{"formula": "ordered Hf0.25Zr0.75O2", "sg": "P-4m2", "xc": "DFT (PBE)", "remark": "doubtful", "directionally averaged hole effective mass (harmonic mean) [m_e]": 1.553}
{"formula": "Hf3Si3N8", "sg": "R3", "case": "shear strain of +3.38% between the [0001] and [1-100] directions", "xc": "revPBE", "directionally averaged hole effective mass (harmonic mean) [m_e]": 1.365}